First-principles data

compound, space group, system, method, remark, result
niobium disilicide, #180, "Cr in solid solution, rich limits set by the pure elements or spontaneous vacancies, ignoring other compounds", optB86b-vdW on r2SCAN geometries, not checked against measurements, "equilibrium Ea for interstitial diffusion from the ground-state site, Nb-rich 3.02 eV; equilibrium Ea for interstitial diffusion from the ground-state site, Si-rich 4.55 eV"
hydroxylated anatase TiO2(001) at a terminal OH coverage of 4.7 nm⁻², -, "surface Ti atom (bonded to 4 O, and to O of the adsorbate; 1.5 Å below the adsorbate-free surface's top heavy atom) beside the adsorbed product of the step OH* + tBuOH → OtBu* + H2O, coverage 0.78 per nm²", PBEsol ΔSCF on r2SCAN+rVV10 geometries, "the real surface's full reconstruction is left out; its calibration, in a metal, may not carry over; the product may have lower forms; less sure for a transition metal in a compound", "Ti 2p3/2 core ionization energy (relative to the vacuum level of the surface with no adsorbate, calibrated using one experimental peak) 462.72 eV"
Mn substituting for Co at the Σ9 (221)[1-10] symmetric tilt grain boundary in fluorite CoSi2, -, 0.79 solute atoms per nm², DFT (PBEsol), "a lower, rearranged form isn't counted; the functionals differ on the solute's moment", Mn impurity moment 0.18 Bohr magnetons
H12Si108 model of a-Si:H with 10% H, -, "reaction Si-H + H2S → Si-SH + H2 of one molecule with one Si-H bond, at one 1.49 Å bond picked as typical, with the attacked Si bonded to 1 H and 3 Si, and the leaving H to 1 Si", rev-vdW-DF2 on r2SCAN+rVV10 geometries, the same calculation in r2SCAN+rVV10 missed its lab check on reaction energies; a learned potential made the glass; some cells of the glass have a lower form, "reaction energy (relative to the gas-phase molecule and pristine glass, by-product in the gas phase, negative if exothermic) 0.23 eV"
gaseous TePhCl, -, name: chloro(phenyl)tellurium, ωB97X-D3(BJ), -, zero-point vibrational energy 2.521 eV
rhodium metal, #225, "tungsten impurity atom on the (111) facet, unreconstructed, with the B step (close-packed, with a triangular microfacet), on the vicinal (332) surface with terraces 12.3 Å wide, one W per 8.0 Å of step, with W attached to the step as an adatom", LDA on rescaled PBEsol geometries, -, "W site moment, m(W) 0.0 Bohr magnetons"
W(110)/wz-Al0.67Sc0.33N(0001)/W(110) heterostructure under short-circuit conditions, -, "8 cation planes thick, ordered alloy with zigzag chains of the rarer cation, bcc W strained to fit the film, abrupt single-domain model, with 1/3 N removed for each outermost cation at its top interface, polarized away from the top interface, at the interface that the polarization points away from", r2SCAN+rVV10, not checked against measurements, d_int (last cation plane of the film to first plane of the electrode) 2.43 Å; interface-plane rumpling on the electrode side 0.38 Å; net Bader charge on the half of the electrode adjacent to the interface -0.52 e/nm²; ⟨q_Bader⟩ of the film's outermost N atoms -2.00 e; largest outward offset of the film's N from its terminal cation layer 0.80 Å
non-crystalline Ga-Zn oxide of metal composition Ga:Zn = 1:5, -, "O atom (bonded to 1 Ga and 3 Zn; 2.75 Å from the defect) at an O vacancy (charge 0; the missing O was bonded to 1 Ga and 2 Zn; nearest metals Ga at 1.5 Å, Zn at 1.5 Å, Zn at 2.2 Å, Zn at 3.2 Å and Zn at 3.6 Å)", DFT (r2SCAN), such values missed their lab check; a learned potential made the glass, ¹⁷O quadrupolar coupling constant C_Q 2.27 MHz; EFG asymmetry parameter η 0.38
a-InGaZnO4 with 6.9 surface OH sites per nm², -, "band of the torsion of OH bonded to Ga (mixed with the bend of OH bonded to In and Zr; 2 modes per cell) at the reacting site after the step O-ZrCl3* + H2O → O-ZrCl2(OH)* + HCl (earlier: ZrCl4 binds at O-H and loses Cl as HCl), 1.2 nm² cell", rev-vdW-DF2, "such values missed their lab check in r2SCAN+rVV10; one small patch, and a learned potential made the glass; other bonds also changed, which the equation doesn't show; the product may have lower forms", intensity-weighted ⟨ν̃_harm⟩ 459 cm-1
non-crystalline In-Zn oxide of metal composition In:Zn = 5:1, -, "O atom (bonded to 3 In and 1 Zn; 3.72 Å from the defect) at an O vacancy with one H 2.1 Å away (charge -1; as H on metal; the missing O was bonded to 3 In; the metals nearest to the vacant site are In at 1.7 Å, In at 1.8 Å, In at 2.2 Å, In at 3.6 Å and In at 3.9 Å)", LAK on r2SCAN geometries, "such values missed their lab check; a learned potential made the glass; the structure isn't a minimum in HSE06; metals trap two of the electrons, and in HSE06 such forms are almost never as stable as charge +1; the sign means little, as η is near 1", ¹⁷O quadrupolar coupling constant C_Q -1.88 MHz
adsorbate-free MgO(100), -, "band of the antisymmetric C-H stretch of CH3 bonded to Mg and Si (mixed with the antisymmetric C-H stretch of CH3 bonded to Si; 2 modes per cell) at the reacting site after the step SiMe3(NMe2) → SiMe3* + NMe2*, 1.4 nm² cell", rev-vdW-DF2, not checked against measurements; the product may have lower forms, IR band intensity per simulation cell (electric field along the surface normal) 5.5 km/mol
Ta5N6, #193, Na_i diffusion, DFT (r2SCAN), -, q_Bader(Na) at the transition state 0.82 e; transition-state sodium magnetic moment 0 Bohr magnetons; relaxation volume ΔV_rel at the transition state 13.6 Å3; nearest sodium-nitrogen distance at the transition state 2.16 Å; nearest sodium-tantalum distance at the transition state 2.74 Å